(100)-oriented Si0.5Ge0.5 in the 2×1 dimer reconstruction with one chemisorbed Cl at every dimer atom, Si atom (in H2ISi; bonded to 2 H and I, and to Cl of the surface) of reacted SiH2I2 (split into ClH2ISi (with Cl from the slab, with no bond to the surface) and I (on Ge)), areal coverage of 0.82 per square nanometer by HSE06 ΔSCF on r²SCAN+rVV10 geometries (remark: not checked against measurements; one random arrangement of the alloy; other products may be lower) => core-level Si 2p3/2 binding-energy shift (relative to Si bonded to 2 H and 2 I in gaseous SiH2I2) -0.73 eV
N diffusion along the (10-13)[1-210] symmetric tilt grain boundary in hcp Ru by r²SCAN (remark: this method missed its lab check) => activation energy including any defect formation (along [1-210]) 1.35 eV, activation energy including any defect formation (along [30-3-2]) 2.21 eV, activation energy in the easiest direction minus the bulk's 0.35 eV, activation energy in the easiest direction minus the bulk's, plus the segregation energy -1.00 eV
bare a-Al2O3, ligand transfer O* + TiF4 → O-TiF3* + F*, which hands F to a top Al atom (originally bonded to 3 O), surface area of 1.11 nm² per cell by r²SCAN+rVV10 (remark: one patch of a glass that a learned potential made) => Bader charge of the reacting O atom at the transition state -1.49 e, Bader charge of the reacting Al atom at the transition state 2.58 e, Bader charge of the reacting Ti atom at the transition state 2.42 e, Bader charge of the reacting F atom at the transition state -0.88 e
O vacancy near the Si(001)/SiO2 boundary (model no. 3), 0.9 Å into the Si from interface 1, total charge 0, reaction: Si-Si + H2 → Si-H + H-Si by RPBE (remark: one path at one site in one model; not checked against measurements) => forward barrier 1.54 eV, reverse barrier 1.76 eV, reaction energy (final less initial state) -0.23 eV
an O vacancy near the interface of orthorhombic HfO2(100) on amorphous Al2O3, 0.1 Å into the orthorhombic HfO2 from interface 2, at a site bonded to 1 Al + 2 Hf by HSE06 (remark: one site in one model; this method missed its lab check) => transition level above valence band of orthorhombic HfO2 (+2/0) 4.26 eV, transition level below conduction band of orthorhombic HfO2 (+2/0) 1.77 eV, transition level above valence band of amorphous Al2O3 (+2/0) 3.76 eV, transition level below conduction band of amorphous Al2O3 (+2/0) 1.67 eV
amorphous InGaZnO4 surface carrying 6.9 × 10¹⁴ OH/cm², band of the O-H stretch of weakly hydrogen-bonded OH bonded to Ga and In (one mode per cell) at the reacting site after the step O-SiH2(NEt2)* + H2O → O-SiH2(OH)* + HNEt2 (earlier: SiH2(NEt2)2 binds at O-H and loses NEt2 as HNEt2), in-plane cell area of 1.2 nm² by rev-vdW-DF2 (remark: one small patch, and a learned potential made the glass; the product may have lower forms) => mean length of the stretching bonds 0.979 Å
amorphous In-Ga-Zn oxide (In:Ga:Zn = 2:1:3), In atom (bonded to 5 O; 2.29 Å from the defect) at an O vacancy (charge +2; the missing O was bonded to 3 In and 1 Zn; nearest metals In at 2.3 Å, In at 2.3 Å, In at 2.4 Å, Zn at 2.8 Å and Zn at 3.3 Å) by HSE06 on r²SCAN geometries (remark: such values missed their lab check, which had only other elements; a learned potential made the glass) => quadrupole coupling C_Q of ¹¹⁵In 297 MHz
La on the Hf sublattice paired with a missing O atom at the 180° ferroelectric domain wall on (110) in polar orthorhombic (Pca2₁) Hf0.5Zr0.5O2, tetragonal-reversing, in-register wall, planar cation ordering alternating along c, q=+1, defect at (0, 0, 0) and (0.25, -0.25, -0.25) in non-polar parent coordinates, O(3-fold) site, wall area per defect 74 Å², cross-plane O path for wall motion by r²SCAN+rVV10 (remark: not checked against measurements; the defect changes its form as the wall passes; a layer can be half reversed, so the wall's places are only nominal; the wall slides freely from some places; depends on the cell's width; uncorrected for its images' field, which can attract the wall) => highest overall climb for the wall to pass the defect (easier direction) 0.988 eV, highest overall climb for the wall to pass the defect (harder direction) 1.469 eV
MgO, point defect B_Mg, spin magnetic moments of 0 and 1 μB in charge states +1 and 0, respectively by HISS + one-dimensional multiphonon theory with HSE06 coupling (remark: from an extrapolated curve; near or past the s-wave limit, so it only shows fast capture; such values missed their lab check badly, and real capture can be far faster) => direct multiphonon capture cross-section at 300 K (electron capture at charge +1) 5.6e-13 cm²
O interstitial near the amorphous HfO2/monolayer WS2 interface, 0.3 Å into the monolayer WS2 from interface 1, bonded to 3 Hf at charge +1, bonded to 3 Hf at charge -2 by HSE06+D3(BJ) (remark: one site in one model; a metastable level; its depth differs with its charge; this method missed its lab check) => transition level above valence band of monolayer WS2 (-1/-2) 0.24 eV, transition level below conduction band of monolayer WS2 (-1/-2) 1.83 eV, transition level above valence band of amorphous HfO2 (-1/-2) 1.51 eV, transition level below conduction band of amorphous HfO2 (-1/-2) 4.05 eV
a-InZnO (In:Zn = 1:2), O atom (bonded to 2 In and 2 Zn; 3.41 Å from the defect) at interstitial H (charge +1; as a hydroxyl; nearest metals Zn at 2.5 Å, Zn at 2.5 Å, Zn at 2.7 Å, Zn at 2.7 Å and In at 2.8 Å) by r²SCAN (remark: not checked against measurements; a learned potential made the glass; without the cell's charged background, about 0.2 eV higher per unit of positive charge; with the core hole its sign may differ) => initial-state O 1s binding-energy shift (relative to its element's mean in the defect-free film) -0.01 eV, initial-state O 1s binding-energy shift (relative to the same atom without the defect) 0.01 eV
surface-fluorinated monoclinic HfO2(-111) (F coverage: 18.3 atoms/nm²), reaction Hf(OCH3)3* + F* + Si(CH3)3(OCH3)(g) → Hf(OCH3)4* + SiF(CH3)3(g) at a top Hf atom (originally bonded to 6 F; already out on the surface, 6.3 Å from its lattice site), with surface reconstruction, 1.31 nm² surface cell by RPBE//r²SCAN+rVV10 (remark: not checked against measurements; includes a rearrangement of the surface; the surface has many rebuilt forms, and lower ones may exist; the surface is metastable, as it has a lower form) => reaction energy of the ligand's uptake 0.14 eV
TiB2 (P6/mmm), vacancy-assisted potassium migration, Ti-site substitutional–vacancy pair, vacancy also on the Ti site by PBEsol on r²SCAN geometries (remark: not checked against measurements; activation energies built on it missed their lab check) => migration barrier (within the (001) plane) 5.24 eV, upper bound on the migration barrier (in all three dimensions) 8.09 eV, top of the highest hop in which the guest moves (above the lowest guest-vacancy pair) 1.43 eV
TS for the homogeneous vapor-phase exchange of ligands that converts RuH2(O)F2 and SiH4 into RuH3(O)F and SiH3F, on the singlet potential energy surface by ωB97X-D3(BJ) => magnitude of the imaginary frequency 248 cm-1, Ru-Si distance (additional bond between the two reactants) 2.89 Å, Ru-Si Mayer bond order (additional bond between the two reactants) 0.21, total Hirshfeld charge on the first reactant's atoms -0.04 e
Ge(100)(2×1)-H (one H atop each dimer atom) with 4.7 Cl per nm² substituted for H, surface area of 1.28 nm² per cell by r²SCAN+rVV10 => number of broken back bonds in the cell 0
amorphous In-Ga-Zn oxide (In:Ga:Zn = 3:1:2), In atom (bonded to 6 O; 3.81 Å from the defect) at an O vacancy (charge +2; the missing O was bonded to 2 In, 1 Ga and 1 Zn; nearest metals In at 1.9 Å, Ga at 2.0 Å, In at 2.6 Å, In at 2.9 Å and Zn at 3.2 Å) by LAK on r²SCAN geometries (remark: such values missed their lab check, which had only other elements; a learned potential made the glass; includes a lasting rearrangement of the glass; the sign means little, as η is near 1) => quadrupole coupling C_Q of ¹¹⁵In 227 MHz